Computed values

According to HSE, Sr2CuO2Br in #166 has a theoretical band gap of 4.20 eV.